Calculated properties

Y3Se2S2 (C2/m), (001) surface, 13.6 Å film | WC | workfunction: 3.88 eV
(110) Sc$_{3}$Te$_{4}$ surface (No. 12), 7.8 Å thick layer | DFT (LDA) | workfunction: 4.31 eV